DFT results

With r2SCAN with hybrid band edges, we obtain for amorphous Tb0.9Hf0.1O1.55 on GaN (remark: a learned potential made the glass; this method failed a lab check: barrier for electrons; 4f levels left out) an electron barrier height of 1.20 eV. With r2SCAN with hybrid band edges, we obtain for the GaN/Nb0.8Er0.2O2.3 interface (remark: a learned potential made the glass; this method failed a lab check: barrier for electrons; 4f levels left out) an electron barrier height of 1.03 eV.